DFT results

Compound, System, Method, Remark, Result
hydroxylated (-111) surface of monoclinic HfO2 with 2.3 terminal and 2.3 bridging OH groups per nm², "Cl atom (bonded to Mo) of intact adsorbed MoO2Cl2, surface concentration Γ = 0.76 nm⁻²", PBEsol ΔSCF on r2SCAN+rVV10 geometries, "its lab check passed, but had no case like this", binding energy Eb of the chlorine 2p3/2 level with respect to the vacuum level of the surface without adsorbates (calibrated to one measured line) 204.07 eV
"silanol-terminated SiO2 (α-cristobalite, (101) face) with 4.9 single ≡Si–OH sites per nm²", "Cl atom (in AlCl2; bonded to Al; accepting an H bond from O; one of 2 alike) of the adsorbed product of the step O-H* + AlCl3 → O-AlCl2* + HCl, surface concentration Γ = 0.61 nm⁻²", HSE06 ΔSCF on r2SCAN+rVV10 geometries, "its lab check passed, but had no case like this; the product may have lower forms", binding energy Eb of the chlorine 2p3/2 level with respect to the vacuum level of the surface without adsorbates (calibrated to one measured line) 205.12 eV
adsorbate-free Ru (0001) facet, "Cl atom (in ClMoO; bonded to Mo) of reacted MoOCl4 (split into ClMoO (on Ru) and 3 × Cl (on Ru)), surface concentration Γ = 0.99 nm⁻²", RPBE ΔSCF on r2SCAN+rVV10 geometries, "its lab check passed, but had no case like this; other products may be lower", "binding energy of the Cl 2p3/2 photoemission line (zero at the Fermi level, calibrated using one measured line) 198.32 eV"
a-InGaZnO4 with OH coverage of 6.9 nm⁻², "Cl atom (bonded to Zn of the surface; accepting an H bond from O) of reacted GaCl3 (split into Cl2Ga (on O) and Cl (on Zn)), surface concentration Γ = 0.86 nm⁻²", r2SCAN ΔSCF on r2SCAN+rVV10 geometries, "its lab check passed, but had no case like this; one small patch, and a learned potential made the glass; the surface is metastable, as it has a lower form; other products may be lower", binding energy Eb of the chlorine 2p3/2 level with respect to the vacuum level of the surface without adsorbates (calibrated to one measured line) 203.12 eV